Simulation summary

According to rSCAN, HfPtTe4 (P2/m, #10) has a N(E) within ~0.2 eV of E_F of 0.290 states/eV per atom.